DFT results

CaZrMn4Si4 in No. 123 was studied in DFT (r2SCAN), where its bulk modulus B equals 128 GPa.

Within DFT (r2SCAN), rhombohedral silver antimony telluride is found to have a square root of the Fermi-surface average of v_F² of 5.10 10⁵ m/s, a plasma frequency along the a axis of 2.39 eV, a plasma frequency ωp along b of 2.39 eV and a Drude plasma frequency for E ∥ c of 2.38 eV.